{"formula": "the reaction Co(tmeda)Cl* + AlH3Cl* → CoH(tmeda)Cl* + AlH2Cl* on Al/Co-terminated CoAl(110)", "case": "tmeda: tetramethylethylenediamine", "xc": "harmonic transition-state theory on RPBE//rev-vdW-DF2", "remark": "a lower minimum lies just before the saddle; only an estimate, as no saddle converged", "log10 of the site-normalized forward rate constant in s⁻¹ at unit coverages, 200 °C": 13.0, "log10 of the site-normalized forward rate constant in s⁻¹ at unit coverages, 300 °C": 13.1, "log10 of the site-normalized forward rate constant in s⁻¹ at unit coverages, 400 °C": 13.1}
{"formula": "Cr segregated to the coincidence interface between Mo(001) and TiN(001)", "case": "substitutional at the most loosely packed Mo site, 0.79 nm² per solute, 8:9 supercell matching, rotation 45°, in-plane strain in TiN of -0.7% and -0.7%", "xc": "DFT (r2SCAN)", "remark": "not checked against measurements; an idealized interface, with no sites tried inside the TiN", "solute segregation energy, referenced to a substitutional site in bulk Mo (negative values favour segregation) [eV]": 0.09}
{"formula": "ruthenium aluminide", "sg": "Pm-3m", "case": "randomly distributed Re_Al substitutional defects, c = 11.8/100 per lattice site, or 24% relative to Al sites only", "xc": "DFT-PBEsol", "calculated density [g/cm3]": 10.2, "(V − V_perfect)/V_perfect at equal number of lattice sites (uncertainty ≥ 0.5 pp) [%]": 1.7}
{"formula": "a-InZnO (In:Zn = 1:5)", "case": "Zn atom (neighbours O at 1.95, 2.01, 2.04 and 2.05 Å; nearest metal Zn at 2.78 Å; 2.26 Å from the defect) at an O vacancy with one H 2.7 Å away (charge 0; as H on metal; the missing O was bonded to 1 In and 2 Zn; the metals nearest to the vacant site are In at 1.7 Å, Zn at 2.2 Å, Zn at 2.5 Å, Zn at 2.6 Å and Zn at 3.1 Å)", "xc": "LAK on r2SCAN geometries", "remark": "not checked against measurements; a learned potential made the glass; the isotropic part lacks core polarization; this form is never the stable one in HSE06", "⁶⁷Zn isotropic hyperfine parameter A_iso [MHz]": -4.1, "smallest-magnitude ⁶⁷Zn A-tensor principal component [MHz]": -3.9, "intermediate-magnitude ⁶⁷Zn A-tensor principal component [MHz]": -4.0, "largest-magnitude principal component of the zinc-67 hyperfine interaction [MHz]": -4.5}
{"formula": "SiH3(NMe2) adsorbed on bare Nb(110)", "case": "coverage 0.81 per nm², intact", "xc": "rev-vdW-DF2", "remark": "at best metastable, as a reacted form is lower in r2SCAN+rVV10", "shortest bond length between an Si atom of the adsorbate and an Nb atom of the surface [Å]": 2.64}
{"formula": "bare Cu(111) surface", "case": "surface Cu atom (bonded to 9 Cu, and to Al of the adsorbate; level with the adsorbate-free surface's top heavy atom; one of 3 alike) beside the adsorbed product of the step AlMe2* → AlMe* + Me* (earlier: AlMe3 monomer dissociates at its bond to Me), adsorbed at a surface density of 1.14 × 10¹⁴ per cm²", "xc": "r2SCAN ΔSCF on r2SCAN+rVV10 geometries", "remark": "its lab check passed, but had no case like this; the product may have lower forms", "Cu 2p3/2 core-level binding energy relative to EF (calibrated against one experimental peak) [eV]": 932.93, "EB(Cu 2p3/2) − EB(substrate Cu 2p3/2) [eV]": 0.13, "initial-state part of BE(Cu 2p3/2) − BE(substrate Cu 2p3/2) [eV]": 0.18, "Cu 2p3/2 XPS shift due to final-state effects, measured from the substrate's own peak [eV]": -0.05}
{"formula": "α-molybdenum ditelluride", "case": "Ru in an interstitial position", "xc": "DD-RSH-CAM", "remark": "a lower state may be missing; this method missed its lab check", "q_max (stable charge states) [e]": 1, "minimum stable charge q_min [e]": -1}
{"formula": "monoclinic hafnium oxide", "case": "Zr–Mg defect pair (Zr_Hf–Mg_Hf), charge -1, spin 1/2, about C1 symmetry, nucleus: Zr with 7 O at 1.97 to 2.32 Å, part of the defect, 4.33 Å from the atom with the most spin", "xc": "r2SCAN on HSE06 geometries", "remark": "this charge is never the stable one", "⁹¹Zr nuclear quadrupole coupling constant (NQCC) [MHz]": -24.4, "∫(ρ↑ − ρ↓) dV over the atom's Voronoi cell [electrons]": 0.000}
{"formula": "solid Hf(C5H9N2)4 (C5H9N2 has SMILES CC(=N)C=C(C)[NH-])", "case": "molecular solid, P21/c, 8 f.u. per primitive cell, assumed isostructural with the zirconium analogue", "xc": "rev-vdW-DF2", "remark": "this method missed its lab check on differences between like compounds; this functional's sublimation energies depend on the pseudopotentials", "vibrationless sublimation energy Δ_subE at 0 K [kJ/mol]": 168.4, "enthalpy of sublimation at 298 K, estimated as the static sublimation energy minus 2RT [kJ/mol]": 163.4, "static sublimation energy without molecular relaxation [kJ/mol]": 178.7, "ΔE_relax (isolated molecule, crystal geometry → optimized geometry) [kJ/mol]": -10.3}
{"formula": "one HF molecule on free-standing monolayer h-BN with a triangular 16-atom hole (ten B and six N) whose 12 rim atoms are replaced by O", "case": "relaxed defect asymmetric between its two sides, one designated the upper", "xc": "HSE06-D3(BJ) on r2SCAN+rVV10 geometries", "remark": "r2SCAN+rVV10 missed its lab check on the few such cases measured; partly strain, at r2SCAN+rVV10's lattice constant; only a gas that has settled in a well meets a barrier", "energy of the penetration transition state with respect to the free gas [eV]": -0.255}
{"formula": "single He atom inserted into amorphous Ti₃₅Al₁₅N₅₀", "case": "lowest-energy site, averaged over cells", "xc": "DFT (r2SCAN)", "remark": "a most stable site has a host atom moved to another place, and a lower one may have been missed; a learned potential made the glass", "He–host nearest-neighbor distance [Å]": 2.39, "number of nearest neighbors of He": 12.3}
{"formula": "amorphous InGaZnO₄ with one added Ta atom", "case": "charge +5, Fermi level at the gap centre, ⟨lowest-energy site⟩ averaged over the simulation cells", "xc": "HSE06 on r2SCAN geometries", "remark": "not checked against measurements; a learned potential made the glass", "incorporation energy relative to an isolated Ta atom [eV]": -17.37}
{"formula": "InAl₃P₄", "sg": "P-43m", "case": "Au replacing Al, chemically ordered alloy", "xc": "r2SCAN with HSE06 band edges", "remark": "such peaks were too low in GaN", "vertical emission energy for radiative electron capture by the 0 state [eV]": 1.20}
{"formula": "intergranular Zn in bcc Mo (Σ19 (116)[1-10] symmetric tilt boundary)", "case": "on Mo sites, solute coverage 3.27 atoms/nm²", "xc": "PBEsol + Landauer transport", "remark": "the same calculation in r2SCAN missed its lab check on pure metals' clean boundaries; the solute changed the boundary's structure; may not be converged; the boundary changed form in its last relaxation", "added area-specific resistance vs. the undoped boundary [fΩ m²]": -0.060, "RA product [fΩ m²]": 0.759, "average electron reflection coefficient [%]": 49.2, "Landauer conductance divided by cross-sectional area [×10¹⁵ S/m²]": 0.6478}
{"formula": "F-43m SiGe host with sulfur incorporated at 3.12% of the germanium lattice positions (7.3×10²⁰ cm⁻³)", "case": "ordered alloy, neutral dopants in a periodic supercell, undoped r2SCAN lattice parameters, -43m site symmetry, without SOC", "xc": "HSE06 on r2SCAN geometries", "remark": "not checked against measurements; another form is close in energy, and other methods may prefer it; its carriers are neither clearly free nor bound", "calculated average in-gap impurity band energy relative to the VBM [eV]": 0.91, "calculated E_bottom(in-gap impurity band) − EV [eV]": 0.46, "calculated upper limit of the impurity-induced band of gap states above the valence band maximum (VBM) [eV]": 1.09, "electron occupancy of the impurity band in the bandgap [%]": 100, "S contribution to the impurity band in the band gap [%]": 15, "weight of the in-gap impurity band on the neighbors of S [%]": 35}
{"formula": "gas-phase dissociative ionization e⁻ + CuCp(NH3) → CuCp⁺ + NH3 + 2 e⁻", "xc": "CCSD(T)//ωB97X-D3(BJ)", "remark": "not checked against measurements", "thermochemical onset at 0 K [eV]": 9.21}
{"formula": "HfSiO4", "sg": "I41/amd", "case": "Ti on Hf's site next to a vacancy of Si, in its lowest form at each charge", "xc": "DFT (r2SCAN)", "remark": "the supercell may bias an open shell's anisotropy; not checked against measurements", "algebraically smallest eigenvalue of Pij, the elastic dipole tensor, in the -1 charge state with EF at the valence-band edge (positive if the crystal expands) [eV]": -0.9, "intermediate principal value of the force dipole tensor (elastic dipole, positive for dilation of the crystal) in the -1 charge state, EF at the valence band top [eV]": 4.4, "highest principal component of the elastic dipole tensor, P_max (charge state -1, Fermi level at the valence band maximum, positive for expansion of the host) [eV]": 7.4}
{"formula": "the reaction Ir(EtCp)(cod)* → Ir(cyclo[C(CHCH3)CHCHCHCH])(cod)* + H* on Ir(111) precovered with 5.6 CO per nm²", "case": "1.61 nm² cell, cod: 1,5-cyclooctadiene", "xc": "optB88-vdW//rev-vdW-DF2", "remark": "the same calculation in rev-vdW-DF2 missed its lab check on clean surfaces' barriers; the barrier may be too high, as the path starts above the reactants' lowest state; any barrier to entering the layer is left out; only an estimate, as no saddle converged", "energy of the activated complex relative to the reactant in the gas phase [eV]": -0.51}
{"formula": "the gas-phase ligand exchange RhCl3 + SiH(CH3)3 → RhHCl2 + SiCl(CH3)3", "xc": "PBE0-D3(BJ)//ωB97X-D3(BJ)", "remark": "not checked against measurements; a ground state's spin is unsure", "ΔH‡(298 K) relative to separated reactants on the triplet surface [kJ/mol]": -96.5}
{"formula": "β-Si₃N₄(0001) functionalized with NH₂ at 6.0/nm² and NH at 6.0/nm²", "case": "band of the antisymmetric deformation of CH3 bonded to O (4 modes per cell) at the reacting site after the step N-H* + Si(nPr)(OMe)3 → N-Si(nPr)(OMe)2* + MeOH, simulation cell of 1.5 nm²", "xc": "r2SCAN+rVV10", "remark": "such values missed their lab check in r2SCAN+rVV10; the product may have lower forms", "min. harmonic freq. in the band [cm^-1]": 1479, "upper end of the band's harmonic frequency range [cm^-1]": 1495}
{"formula": "oxygen-deficient ferroelectric o-phase Hf₀.₅Zr₀.₅O₂ (Pca2_1), uncompensated, O-site vacancy fraction 3.12%", "case": "Hf₁₆Zr₁₆O₆₂ SQS (one configuration), (001) film, in-plane strain -2% biaxial, single domain, long axis labelled 1, polarization axis labelled 3 with its sense taken from the fluorite parent", "xc": "DFT (r2SCAN)", "remark": "not checked against measurements", "elastic tensor component C11 [GPa]": 437, "elastic tensor component C22 [GPa]": 396, "elastic tensor component C33 [GPa]": 394, "elastic tensor component C23 [GPa]": 142, "elastic tensor component C13 [GPa]": 134, "elastic tensor component C12 [GPa]": 194}
{"formula": "gaseous CoMe(CO)2", "case": "name: dicarbonyl(methyl)cobalt", "xc": "G0W0@ωB97X-D3(BJ)//ωB97X-D3(BJ)", "remark": "not checked against measurements", "vertical ionization energy from occupied level 1 (counted from the HOMO, degenerate levels as one) [eV]": 8.1, "vertical ionization energy from occupied level 2 (counted from the HOMO, degenerate levels as one) [eV]": 8.3, "vertical ionization energy from occupied level 3 (counted from the HOMO, degenerate levels as one) [eV]": 8.6, "vertical ionization energy from occupied level 4 (counted from the HOMO, degenerate levels as one) [eV]": 8.8, "vertical ionization energy from occupied level 5 (counted from the HOMO, degenerate levels as one) [eV]": 9.5, "vertical ionization energy from occupied level 6 (counted from the HOMO, degenerate levels as one) [eV]": 9.6}
{"formula": "substitutional Ca on the Mo site in freestanding 2H-MoS₂ monolayer", "xc": "hybrid DFT (HSE06)", "remark": "may be a broken-symmetry spin state; such sites, shapes and spins missed their lab check", "μ_spin, net, at charge -2 [Bohr magnetons]": 0.0}
{"formula": "silicon", "case": "Si–Sb defect pair (Siᵢ–Sb_Si), net magnetization 0 μB (q = +1), 1 μB (q = 0), metastable geometry for q = +1", "xc": "DD-r2SCAN", "remark": "it has rearranged away from the named sites; such values missed their lab check", "0 K emission peak width (FWHM) for capture of a CBM electron by the +1 charge state [eV]": 0.06, "emission linewidth at 0 K for hole capture by the 0 charge state [eV]": 0.05}
{"formula": "HfZrO4", "sg": "Pc", "case": "Ti on Hf's site next to Y on Hf's site, polar orthorhombic phase, Hf and Zr in alternate (001) planes, charge -1", "xc": "DFT (r2SCAN)", "remark": "such values missed their lab check", "initial-state O 1s core-level binding energy shift relative to the pristine crystal for an atom 4.1 Å from the defect center [eV]": -0.27, "initial-state O 1s core-level binding energy shift relative to the pristine crystal for an atom 4.3 Å from the defect center [eV]": -0.28}
{"formula": "Zr₄Al₃", "sg": "P6/mmm", "case": "vacancy–O defect pair (V_Zr–Oᵢ), Zr vacancy at Wyckoff 2e", "xc": "DFT (r2SCAN)", "remark": "not checked against measurements; a lower pair with a displaced host atom isn't counted", "ΔEf relative to the most stable O site (Zr-rich limit set by E_f = 0 for a native defect) [eV]": 2.46, "ΔEf relative to the most stable O site (Al-rich limit set by E_f = 0 for a native defect) [eV]": 1.12, "formation energy above that of the most favorable O site, for chemical potentials at the middle of their allowed range [eV]": 1.79}
{"formula": "a single F adatom on Pd(100)", "xc": "DFT-PBEsol", "minimum adatom–Pd distance at the TS of the lowest-barrier hop [Å]": 2.13, "saddle-point height over the outermost atom of the clean surface, lowest-energy hopping path [Å]": 1.37, "q_Bader at the saddle point of the easiest hop [e]": -0.62, "size of the adatom's Hirshfeld spin moment at the activated state of the easiest hop [Bohr magnetons]": 0.00}
{"formula": "Sr adatom on free-standing single-layer 1H-MoS₂ containing three empty S columns about one ring", "case": "relaxed adsorbed position, 75 atoms per periodic cell of the sheet", "xc": "r2SCAN+rVV10", "highest occupied molecular orbital (HOMO) energy with respect to the vacuum on the atom's side of the sheet [eV]": -4.80, "energy of the lowest unoccupied state referenced to the atom-side vacuum level [eV]": -4.08}
{"formula": "a-InGaO (In:Ga = 3:1)", "case": "O atom (bonded to 4 In; 3.27 Å from the defect) at an O vacancy holding one H (charge -1; as H on metal; the missing O was bonded to 4 In; nearest metals In at 1.7 Å, In at 2.3 Å, In at 2.4 Å, In at 2.7 Å and In at 3.2 Å)", "xc": "DFT (r2SCAN)", "remark": "such values missed their lab check; a learned potential made the glass; it may ionize in a larger cell; metals trap two of the electrons, and in HSE06 such forms are almost never as stable as charge +1", "electric quadrupole coupling constant C_Q of the O-17 nucleus [MHz]": 2.60, "EFG asymmetry parameter η": 0.42}
{"formula": "O-vacancy defect near the HfO₂(100) (orthorhombic)/Al₂O₃ (amorphous) interface", "case": "0.7 Å into the amorphous Al2O3 from interface 1, total charge +1, reaction: H in the O vacancy → the vacancy + H on a nearby anion", "xc": "DFT (r2SCAN)", "remark": "one path at one site in one model; an end point may not be fully relaxed; not checked against measurements", "forward barrier height [eV]": 3.67}
{"formula": "bare Co(0001)", "case": "adsorbed product of the step Mo(CO)6 → Mo(CO)5* + CO*, coverage 1.19 per nm²", "xc": "r2SCAN on r2SCAN+rVV10 geometries", "remark": "the product may have lower forms", "electron work function (EWF) with adsorbate [eV]": 5.50}
{"formula": "single platinum adatom on a bare InAs(110) surface", "xc": "rev-vdW-DF2", "remark": "the same calculation in r2SCAN+rVV10 missed its lab check on metal adatoms; the adatom is metastable, as it's lower once it enters or rearranges the surface", "adatom binding energy relative to the free atom (negative = bound) [eV]": -4.925}